r2SCAN+rVV10 run on Rb2CuTaS4 (Fddd), (013) surface finished: surface energy = 0.30 J/m²
r2SCAN+rVV10 run on GaPb2Sb (I-42d), (101) face (remark: perhaps lowered by a distortion) finished: surface energy = 0.52 J/m²